Simulation summary

Q: What does transition-state theory on HSE06-D3(BJ)//r²SCAN+rVV10 give for the reaction C6H6O3P* + H* → C6H6 + HO3P* at a full inhibitor layer of phenylphosphonic acid (bound by PhPO3H2 + OH* → PC6H5O3* + H* + H2O; 3.3 per nm²) on a-HfO2 with a surface OH coverage of 6.7 per nm² (1.19 nm² surface unit cell) (remark: r2SCAN+rVV10 missed its lab check on layers' densities and losses; one patch of a glass that a learned potential made; other bonds change too; the loss may only thin the layer)?
A: The log10 of the net turnover frequency in s⁻¹ at 150 °C, neglecting competing reactions is -19.7, the log10 of the net turnover frequency in s⁻¹ at 250 °C, neglecting competing reactions is -13.4, the log10 of the net turnover frequency in s⁻¹ at 350 °C, neglecting competing reactions is -9.2 and the log10 of the net turnover frequency in s⁻¹ at 450 °C, neglecting competing reactions is -6.1.

Q: What does transition-state theory on optB88-vdW//r²SCAN+rVV10 give for the reaction [C2H5O]* + Ru(chd)(CO)3 → [C2H5O]Ru(chd)(CO)2* + CO (Ru(chd)(CO)3 = tricarbonyl(1,3-cyclohexadiene)ruthenium) at a full inhibitor layer of ethanol (bound by EtOH → C2H5O* + ½ H2; 6.7 per nm²) on clean TiN (100) facet (in-plane cell area 1.78 nm², pressure of the gas 10 Pa) (remark: not checked against measurements; from a constrained structure, not a true saddle; its electronic state is in doubt; the final products' energy is unknown; with estimated vibrations)?
A: The log10 of the net turnover frequency in s⁻¹ at 150 °C, neglecting competing reactions is -62.9, the log10 of the net turnover frequency in s⁻¹ at 250 °C, neglecting competing reactions is -51.3 and the log10 of the net turnover frequency in s⁻¹ at 350 °C, neglecting competing reactions is -43.3.